LAK on r2SCAN geometries predicts that a Ga atom (bonded to 4 O; to 5 O without the defect; 2.13 Å from the defect) at an O vacancy (charge 0; the missing O was bonded to 3 Ga; nearest metals Ga at 1.5 Å, Ga at 2.0 Å, Ga at 2.1 Å, In at 3.5 Å and Ga at 3.7 Å) in amorphous In-Ga-O with In:Ga = 1:5 (remark: such values missed their lab check; a learned potential made the glass; the sign means little, as η is near 1) has a ⁷¹Ga quadrupolar coupling constant C_Q of -20.0 MHz.
harmonic transition-state theory on optB88-vdW//rev-vdW-DF2 predicts that the reaction CoCp(CO)2* → Co(CO)2* + (Cp)* on Co/Si-terminated CoSi(100) precovered with 5.1 CH3 per nm² (1.56 nm² cell) (remark: the same calculation in rev-vdW-DF2 missed its lab check on clean surfaces' barriers; DFT didn't follow the whole path; may be too fast, as any rise to the separated fragments isn't counted) has a log10 of the forward rate constant in s⁻¹ at 200 °C of 1.2, a log10 of the forward rate constant in s⁻¹ at 300 °C of 3.4, a log10 of the forward rate constant in s⁻¹ at 400 °C of 4.9 and a log₁₀ of the reaction probability per gas-surface collision at 300 °C, without blocking by the layer of 0.0.
r2SCAN+rVV10//rev-vdW-DF2 gives the dissociation of adsorbed SiH2Cl2 into adsorbed SiH2Cl and adsorbed Cl on the Si-terminated (111) surface of CoSi2 precovered with 3.4 ethylcyclopentadienyl (EtCp) per nm² (1.49 nm² cell) (remark: the same calculation in rev-vdW-DF2 missed its lab check on clean surfaces' barriers; the layer rearranges into a lower form than its reference; the layer has a lower arrangement that the search missed; only an estimate, as no saddle converged) an ETS − E(separately adsorbed products) of 1.70 eV.
r2SCAN-D4//ωB97X-D3(BJ) gives the gas-phase proton-transfer reaction MoCl4 + H2O2 → Mo(OOH)Cl3 + HCl (remark: the same calculation in ωB97M-V missed its lab check on transition metals' reaction enthalpies) a ΔH_rxn at 298 K of -12.0 kJ mol⁻¹.
r2SCAN on HSE06 geometries predicts that Ir_Zr in monoclinic zirconium dioxide (P21/c, No. 14) (charge -2, spin 1/2, about C1 symmetry, nucleus: Zr with 7 O at 2.05 to 2.22 Å, 3.58 Å from the atom with the most spin) (remark: hardly checked against measurements for such a metal; this charge is never the stable one; the isotropic part lacks core polarization; in a test radical the isotropic part was over 25% off the all-electron value) has a ⁹¹Zr anisotropic hyperfine coupling constant b (A∥ = a + 2b) of -0.91 MHz.
LAK ΔSCF on r2SCAN geometries predicts that an O atom (neighbours Ga at 1.82 Å (which has 4 O), Zn at 1.93 Å (4 O), Ga at 1.93 Å (4 O); 2.91 Å from the defect) at an O vacancy (charge 0; the missing O was bonded to 2 In and 1 Ga; nearest metals Ga at 1.5 Å, In at 1.7 Å, In at 2.2 Å, Ga at 3.3 Å and Ga at 3.5 Å) in amorphous multicomponent oxide with In, Ga and Zn cations in a mole ratio of 1:1:2 (remark: not checked against measurements; a learned potential made the glass) has an O 1s XPS binding energy shift vs. the mean over O atoms in the defect-free film of 0.20 eV.
HSE06 on r2SCAN geometries predicts that an In atom (bonded to 5 O; 3.72 Å from the defect) at an O vacancy holding two H (charge 0; as two H on metals; the missing O was bonded to 2 In, 1 Ga and 1 Zn; nearest metals In at 2.0 Å, Ga at 2.3 Å, Zn at 2.6 Å, In at 2.6 Å and Zn at 3.5 Å) in low-density a-InGaZnO4 (ρ = 4.75 g/cm³) (remark: such values missed their lab check, which had only other elements; a learned potential made the glass; includes a lasting rearrangement of the glass; the sign means little, as η is near 1) has a nuclear quadrupole interaction constant C_Q(¹¹⁵In) of -186 MHz.
rev-vdW-DF2 predicts that adsorbed Pt atom (Pt_ad) on free-standing monolayer 1T-ZrS2 (remark: at one charge the adatom has sunk in, nearly as a split interstitial; one charge is never the lowest in HSE06 (negative U); such values missed their lab check) has a double donor level (2+/+) above Ev of -0.29 eV, a double donor level (2+/+) below Ec of 1.42 eV and a vacuum-aligned ε(+2/+1) of -6.88 eV.
PBE0-D3(BJ)//ωB97X-D3(BJ) gives the reactant adduct in the vapor-phase ligand-exchange step WH3F3 + AlH3 → WH4F2 + AlH2F (singlet) (remark: not checked against measurements) an enthalpy relative to the separated reactants at 298 K of -107.2 kJ mol⁻¹.
RPBE//rev-vdW-DF2 gives the reaction Rh(MeCp)(chd)* + O* → Rh(MeCp)* + cyclo[CH(O)CHCH2CH2CHCH]* on Rh(211) precovered with 7.9 O per nm² (1.78 nm² cell, chd: 1,3-cyclohexadiene) (remark: the layer rearranges into a higher form than its reference, and a lower one may exist; an adsorbate's ring lies on the surface, and has nearly left its metal; the barrier may be too low, as DFT didn't follow the whole path; an earlier saddle may be higher) an activation energy relative to the separately adsorbed reactants of 1.18 eV.
rev-vdW-DF2 gives the reaction Hf(CH3OH)(MeCp)2N* → Hf(MeCp)2N* + CH3OH* on Hf/N-terminated HfN(100) a Hf–O distance in the transition state, breaking bond of 3.48 Å, an absolute value of the transition-state imaginary frequency, frozen slab of 33 cm^-1, a net QTAIM charge on the adsorbate in the transition state of -1.11 e and a ZPE(TS) − ZPE(reactant state) of -0.02 eV.
HSE06 on r2SCAN geometries predicts that a Ga atom (bonded to 4 O; 2.60 Å from the defect) at an O vacancy holding two H (charge 0; as two H on metals; the missing O was bonded to 2 Ga and 1 Zn; nearest metals Zn at 1.7 Å, Ga at 1.9 Å, Ga at 2.1 Å, Ga at 3.1 Å and Zn at 3.3 Å) in amorphous In-Ga-Zn oxide (In:Ga:Zn = 1:2:1) (remark: such values missed their lab check; a learned potential made the glass) has a ⁷¹Ga quadrupolar coupling constant C_Q of -19.5 MHz.